Cl₃LiSn in R3̄ by derived from HSE06, and from the study of self-trapping (r2SCAN+rVV10, with the carrier's self-interaction removed), with any spin-orbit correction -> calculated bandgap with any SOC correction, minus the depth of the hole polaron level 1.35 eV
Au₂HgSSe₃Sn in Cm by r2SCAN+rVV10 -> net magnetization 0.00 μB per atom
Au3(NO2)4(NO3)16As in P-1 by HSE06+D3 -> atomic volume 13.2 Å³ per atom
InTe₄Y₅ in I4/m, (110) facet by r2SCAN+rVV10 -> work function φ 2.91 eV
Ag3VS4 in P-43m by r2SCAN+rVV10 -> formation energy per atom -0.41 eV atom⁻¹
C₆TaV₅ in C2/m by r²SCAN -> maximum on-site magnetic moment 0.32 μB, μ_0M_s 0.00 T, abs((N_↑ − N_↓)/(N_↑ + N_↓)) at E_F 0.00 %
Ba3Lu2O6 in I4/mmm by HSE -> electron Fermi-surface complexity factor calculated with the HSE06 hybrid functional 2.5, smallest principal electron effective mass (HSE06) 0.75 mₑ, minimum vertical separation between the two lowest conduction bands near the CBM (HSE06) 2.11 eV, assured electron Fermi-surface complexity factor N_v*K* at the HSE06 level 2.5, assured electron density-of-states effective mass (HSE06) 2.08 mₑ, minimum direct CB1–CB2 splitting near the CBM (HSE06, up to 5 eV) 2.11 eV
MgZnTe2 in P-4m2 by an optimally tuned hybrid (PBE-based) -> optimally tuned short-range exact-exchange fraction 39.2 %, spread of the Wannier function used for tuning 2.86 Å²
AsNaS₂ in P2₁/c by r2SCAN+rVV10 -> net magnetization 0.00 μB per atom
N₈Si₆Sr in Imm2 by HSE -> calculated minimum direct band gap 4.86 eV
CdHgMg₂S₄ in I4̄2m by r2SCAN+rVV10 -> compression modulus 61 GPa
Cs₁₆F₁₅S in Fm3̄m, (111) facet by r²SCAN (remark: perhaps lowered by a distortion) -> surface formation energy 0.20 J m-2
As₃CuOSm₂ in Pnma by r²SCAN -> mass density 7.34 g/cm3, formation energy with respect to competing phases -7 meV atom⁻¹, DOS at E_F 0.11 per eV per atom
Ga₆O₁₄Sr₅ in P2₁/c, ion: Cu, by: interstitial, directions: 1 by r2SCAN (on a learned potential's structures, which DFT didn't relax again where its forces were small, with any size correction from that potential's own relaxations) (remark: here with no correction for the supercell's size) -> migration energy E_m of Cu_i along the easiest route 0.812 eV
monoclinic double perovskite CaMoO₆Sr₂, (010) facet by r²SCAN -> surface formation energy 1.07 J m-2
CaCu₃O₁₂Ru₄ in Im3̄, (310) facet by r²SCAN -> surface formation energy 1.55 J m-2
CSc in Pnma by r²SCAN -> net magnetization 0.00 μB per atom
Au₂Gd in I4/mmm by r²SCAN -> crystal elongation from the Wulff construction 1.22, ECS flatness 1, dominant facet family's share of the equilibrium crystal shape (ECS) area 38 %, weighted surface energy of the Wulff shape 1.07 J m-2, energy of formation of a 5 nm nanocrystal -0.666 eV atom⁻¹, degree of sphericity of the equilibrium crystal habit 0.92
CuHg₂InS₄ in Pmn2₁, (110) facet by the study of adsorption in HSE06 (starting from r2SCAN+rVV10's structures) -> E_ads(C) from HSE06 4.94 eV
Mg2Si2As3P in C2 by r²SCAN -> mass density 3.29 g/cm3, formation energy with respect to competing phases 2 meV atom⁻¹, crystal binding energy relative to isolated atoms 3.54 eV atom⁻¹
Bi₂BrS₄Sb in C2/m by HSE -> calculated minimum direct band gap 1.10 eV
K2SrCdSb2 in Pmc21, (010) surface by r²SCAN -> IP 1.97 eV
SrAu2SnS4 in I222 by HSE -> formation energy per atom -0.78 eV atom⁻¹
GeY₂Zn₃ in Pmc2₁, (011) facet by r²SCAN -> r2SCAN E_ads(N₂, molecular) -0.47 eV